First-principles data

When Mo solute at the Σ9(114)[1-10] STGB in bcc W (substituting on the most open W site, one solute atom per 0.85 nm²) is calculated with r2SCAN meta-GGA (remark: this method missed its lab check), the segregation energy relative to a substitutional site in bulk W (negative = favorable segregation) is -0.20 eV.